formula  system  functional  remark  ΔE‡ shift of the TS level by the inhibitor (inhibited − uninhibited, best site on each) [eV]
a-Al<sub>2</sub>O<sub>3</sub> with an OH site density of 7.2 sites/nm²  reaction MoF6 → MoF5* + F* at a full inhibitor layer of (dimethylamino)trimethylsilane (bound by SiMe3(NMe2) + H* → SiC3H9* + C2H7N; 2.7 per nm²), 1.11 nm² cell  rev-vdW-DF2//r2SCAN+rVV10  not checked against measurements; one patch of a glass that a learned potential made; the slab has a lower form  2.59